r²SCAN+rVV10 run on Fe(BC4N4)2·2H2O [I-42d] finished: distance between the nearest oxygen and hydrogen atoms = 0.98 Å, distance between the nearest carbon and nitrogen atoms = 1.15 Å, distance between the nearest boron and carbon atoms = 1.58 Å, distance between the nearest iron and oxygen atoms = 2.04 Å
r²SCAN+U run on Y2CoCrO6 [P21/c] finished: elastic stiffness C46 = 4.2 GPa
r²SCAN+rVV10 run on BaAuScTe2Se [Cmcm] finished: Ba 5p PDOS per atom integrated over occupied states = 6.0, Ba 5p-band center vs. VBM (occupied states) = -13.73 eV, Au 5d PDOS per atom integrated over occupied states = 9.7, Au 5d-band center vs. VBM (occupied states) = -4.34 eV, Sc 3d PDOS per atom integrated over occupied states = 1.7, Sc 3d-band center vs. VBM (occupied states) = -2.70 eV
r²SCAN+rVV10 run on Ba2Pt3AgSb4 [P-4m2] finished: C_abs/V of a small sphere in water (400–700 nm) = 21 μm²/μm³, C_abs/V of a small sphere in water (700–1350 nm) = 8.3 μm²/μm³
r2SCAN meta-GGA run on Zn5Al3 [Cmmm] finished: plasma frequency = 10.99 eV, Fermi-surface rms average of v_F = 15.7 ×10⁵ m/s, ρλ = 6.56 ×10⁻¹⁶ Ω m², minimum plasma energy ħω_p = 10.72 eV, Drude plasma energy (maximum over directions) = 11.44 eV, ρλ product along the best axis = 6.08 ×10⁻¹⁶ Ω m²
r2SCAN meta-GGA run on Pd5ScGe [P4/mmm] finished: calculated energy gap = 0.00 eV
r2SCAN meta-GGA run on Ag3Sc2Y3 [Immm] finished: K_0 = 66 GPa
r²SCAN+U shifted to the HSE06 gap run on V2Li6OF11 [P1] finished: calculated absorption edge offset above E_g = 0.01 eV, lowest photon energy with direct absorption coefficient α_dir ≥ 10 μm⁻¹ = 2.86 eV, linear absorption coefficient (direct transitions, 589 nm) = 0.00 per μm, ideal solar cell efficiency η (thickness L = 0.5 μm, direct absorption) = 4.5 %